crystal, space group, case, theory, result
K2Pt3Se4, "Fmmm, No. 69", -, HSE06, calculated lowest direct bandgap 1.95 eV
K2NaSbS3, "Cc, No. 9", -, r²SCAN, D_calc 2.71 g/cm³; signed distance to the hull of all other phases (positive above) 27 meV per atom; energy of cohesion 3.13 eV per atom
YMn2GaGe, "I4mm, No. 107", -, r²SCAN, largest local moment 3.58 μB; net magnetization 0.00 T; absolute value of the spin polarization at E_F 0.0 %; energetic preference for ferromagnetism over the lowest-lying alternative ordering -112 meV per magnetic atom
SrCdOsO5, C2/c, element: Os, PBEsol+U+V, average linear-response Hubbard U 4.76 eV; mean linear-response V (metal–ligand) 1.26 eV; d character of the VBM (PBEsol+U+V) 28 %